Task: estimate the r2SCAN+U fit to orders result for tetragonal CrOF3 (#76).
Answer: spin-wave bandwidth (total-energy mapping method) 22 meV, θCW (fit to energies of magnetic configurations) 22 K, TC^MFA (total-energy mapping) 22 K and spin stiffness D (fit to magnetic orderings) 31 meV Å²

Task: estimate the r2SCAN+U fit to orders result for monoclinic CrNa2F4 (#14).
Answer: spin-wave bandwidth (total-energy mapping method) 4 meV, θCW (fit to energies of magnetic configurations) 16 K, TC^MFA (total-energy mapping) 16 K and spin stiffness D (fit to magnetic orderings) 4 meV Å²
Measurements on it find a Curie-Weiss temperature of 0 K.